First-principles data

FeNaK2O3 (space group #67) was studied in r2SCAN+U (remark: has imaginary modes), where its minimum phonon frequency (negative if imaginary) equals -19 1/cm, its ω_max equals 734 1/cm and its highest LO phonon frequency at Γ equals 731 1/cm.

Al2GeS4 (space group #66) was studied in r2SCAN (remark: has imaginary modes), where its minimum phonon frequency (negative if imaginary) equals -136 1/cm, its ω_max equals 520 1/cm and its highest LO phonon frequency at Γ equals 514 1/cm.

Within r2SCAN, PdSrO3 (space group #186) (remark: has imaginary modes) is found to have a minimum phonon frequency (negative if imaginary) of -113 1/cm, an ω_max of 648 1/cm and a highest LO phonon frequency at Γ of 638 1/cm.

MoTl2KF6 (space group #225) was studied in r2SCAN+U (remark: has imaginary modes), where its minimum phonon frequency (negative if imaginary) equals -94 1/cm and its ω_max equals 545 1/cm.

Within r2SCAN, TiHfMg2N4 (space group #10) (remark: has imaginary modes) is found to have a minimum phonon frequency (negative if imaginary) of -181 1/cm and an ω_max of 719 1/cm.

MnTaNbO6 (space group P42nm) was studied in r2SCAN+U (remark: has imaginary modes), where its minimum phonon frequency (negative if imaginary) equals -43 1/cm and its ω_max equals 867 1/cm.

Within r2SCAN, vanadium metal (space group #51) (remark: has imaginary modes) is found to have a minimum phonon frequency (negative if imaginary) of -72 1/cm and an ω_max of 333 1/cm.

Within r2SCAN, NbInB2O6 (space group #31) (remark: has imaginary modes) is found to have a minimum phonon frequency (negative if imaginary) of -36 1/cm, an ω_max of 1521 1/cm and a highest LO phonon frequency at Γ of 1521 1/cm.

AuN2Te (space group #2) was studied in r2SCAN+rVV10 (remark: has imaginary modes), where its minimum phonon frequency (negative if imaginary) equals -39 1/cm and its ω_max equals 2396 1/cm.

IrSc6Te2 (space group #189) was studied in r2SCAN (remark: has imaginary modes), where its minimum phonon frequency (negative if imaginary) equals -72 1/cm and its ω_max equals 272 1/cm.

Within r2SCAN, ZnIrKH6 (space group #149) (remark: has imaginary modes) is found to have a minimum phonon frequency (negative if imaginary) of -47 1/cm and an ω_max of 2142 1/cm.

KScS2O8 (space group #164) was studied in r2SCAN (remark: has imaginary modes), where its minimum phonon frequency (negative if imaginary) equals -79 1/cm, its ω_max equals 1308 1/cm and its highest LO phonon frequency at Γ equals 1308 1/cm.

Within r2SCAN+rVV10, Cs2S (space group P63/mmc) (remark: has imaginary modes) is found to have a minimum phonon frequency (negative if imaginary) of -29 1/cm, an ω_max of 216 1/cm and a highest LO phonon frequency at Γ of 216 1/cm.

Within r2SCAN, Cu4SrAs2 (space group #166) (remark: has imaginary modes) is found to have a minimum phonon frequency (negative if imaginary) of -44 1/cm and an ω_max of 220 1/cm.

Rh2CoSb (space group I4/mmm) was studied in r2SCAN (remark: has imaginary modes), where its minimum phonon frequency (negative if imaginary) equals -54 1/cm and its ω_max equals 238 1/cm.

Within r2SCAN+rVV10, C13H9MnNO5 (space group Imma) (remark: has imaginary modes) is found to have a minimum phonon frequency (negative if imaginary) of -48 1/cm and an ω_max of 3267 1/cm.

Within r2SCAN, elpasolite ErNaRb2F6 (remark: has imaginary modes) is found to have a minimum phonon frequency (negative if imaginary) of -29 1/cm and an ω_max of 514 1/cm.

Pb4Fe3O8Br (space group P4/mmm) was studied in r2SCAN+U (remark: has imaginary modes), where its minimum phonon frequency (negative if imaginary) equals -187 1/cm and its ω_max equals 727 1/cm.

NaKSO4 (space group #156) was studied in r2SCAN (remark: has imaginary modes), where its minimum phonon frequency (negative if imaginary) equals -111 1/cm, its ω_max equals 1251 1/cm and its highest LO phonon frequency at Γ equals 1251 1/cm.

Bi4MnSe7 (space group Cm) was studied in r2SCAN+rVV10 (remark: has imaginary modes), where its minimum phonon frequency (negative if imaginary) equals -10 1/cm, its ω_max equals 223 1/cm and its highest LO phonon frequency at Γ equals 223 1/cm.

Within r2SCAN, NbBiSr2O6 (space group #201) (remark: has imaginary modes) is found to have a minimum phonon frequency (negative if imaginary) of -114 1/cm and an ω_max of 754 1/cm.

Within r2SCAN, RuGaSr2O6 (space group #225) (remark: has imaginary modes) is found to have a minimum phonon frequency (negative if imaginary) of -108 1/cm and an ω_max of 819 1/cm.

Hf3Ba4S10 (space group #139) was studied in r2SCAN+rVV10 (remark: has imaginary modes), where its minimum phonon frequency (negative if imaginary) equals -82 1/cm, its ω_max equals 471 1/cm and its highest LO phonon frequency at Γ equals 421 1/cm.

ScInSe3 (space group Cmc21) was studied in r2SCAN+rVV10 (remark: has imaginary modes), where its minimum phonon frequency (negative if imaginary) equals -12 1/cm, its ω_max equals 288 1/cm and its highest LO phonon frequency at Γ equals 288 1/cm.